Calculated properties

At the GGA-PBEsol level, the band of the O-H stretch of hydrogen-bonded OH bonded to two Hf (the 2nd highest in wavenumber of 3 such; one mode per cell) at the reacting site after the step O-H* + TiCl4 → O-TiCl3* + HCl on hydroxylated monoclinic HfO2(-111), with 2.3 terminal OH and 2.3 bridging OH per nm² (1.3 nm² cell) (remark: not checked against measurements; the product may have lower forms; rough, from few k-points) shows an absolute IR intensity A per cell (E ∥ surface, both directions summed) of 2300 km/mol.
At the r2SCAN+rVV10 level, the reaction O-H* + O-TiI3* → (O)2TiI2* + HI (later ligand exchange; following O-H* + TiI4 → O-TiI3* + HI; the grafted Ti is bonded to one O and one OH of the surface) on amorphous SiO₂ surface with an OH density of 4.1 nm⁻² (1.45 nm² cell) (remark: one patch of a glass that a learned potential made) shows a ZPE correction to Ea of -0.05 eV and a change in the reaction energy on including ZPE, with the products fully separated of -0.15 eV.
According to G0W0@ωB97X-D3(BJ)//ωB97X-D3(BJ), gaseous In(tBu)2 (name: bis(tert-butyl)indium) (remark: not checked against measurements) has an ionisation energy of occupied level 7, counted from the highest, degenerate levels grouped of 11.7 eV, an ionisation energy of occupied level 8, counted from the highest, degenerate levels grouped of 13.0 eV, an ionisation energy of occupied level 9, counted from the highest, degenerate levels grouped of 13.5 eV, an ionisation energy of occupied level 10, counted from the highest, degenerate levels grouped of 14.8 eV, an ionisation energy of occupied level 11, counted from the highest, degenerate levels grouped of 15.1 eV and an ionisation energy of occupied level 12, counted from the highest, degenerate levels grouped of 15.7 eV.
According to ωB97M-V//ωB97X-D3(BJ), the gas-phase dissociation VH(OEt)3⁺ (rearranged) → V(OEt)3⁺ + H (remark: not checked against measurements) has an E_diss at 0 K of 2.62 eV.
At the PBE0-D3(BJ) on r2SCAN+rVV10 geometries level, the reaction Ti-O + HCl → Ti-Cl + H-O of one molecule with one Ti-O bond in TiO₂ in the amorphous state (at one 2.08 Å bond picked for a low transition state and for a low product, with the attacked Ti bonded to 5 O, and the leaving O to 2 Ti at an angle of 143° to the bond) (remark: a learned potential made the glass) shows a calculated gamma-point energy gap of the simulation cell before exposure to the molecule of 4.97 eV.
At the r²SCAN level, an O atom (bonded to 1 In, 1 Ga and 2 Zn; 3.92 Å from the defect) at an O vacancy (charge 0; the missing O was bonded to 1 In and 2 Zn; nearest metals Zn at 1.9 Å, Zn at 2.0 Å, Ga at 2.7 Å, In at 2.7 Å and Zn at 3.5 Å) in amorphous oxide with a metal composition of In:Ga:Zn = 1:1:2 (remark: such values missed their lab check; a learned potential made the glass) shows a ¹⁷O NMR quadrupolar coupling parameter C_Q of -2.95 MHz and an asymmetry parameter of the nuclear quadrupole interaction of 0.70.
At the r2SCAN on HSE06 geometries level, gold substituting for aluminum in wurtzite AlN in P6₃mc (charge 0, spin 1, about C1 symmetry, nucleus: Al with 4 N at 1.87 to 1.90 Å, 3.14 Å from the atom with the most spin) (remark: the isotropic part lacks core polarization) shows an isotropic component of the aluminum-27 hyperfine interaction of -6.20 MHz and a ²⁷Al anisotropic hyperfine constant b (A∥ = a + 2b) of 0.29 MHz.
According to rev-vdW-DF2, the reaction MoO2(acac)2* → MoO(acac)2* + O* on Mo(110) precovered with 9.1 O per nm² (1.75 nm² cell, acac: acetylacetonate) (remark: this method missed its lab check on clean surfaces' barriers; the saddle is mainly another motion than the bond's breaking; it binds differently on the clean surface) has a change in transition-state energy from the clean surface, with both energies relative to the gas of 1.16 eV.